{"compound": "HfWO5", "space_group": "Pmn21", "system": "-1.5% uniaxial strain along [001]", "method": "DFT-r2SCAN", "electron band mass [m_0]": 0.84}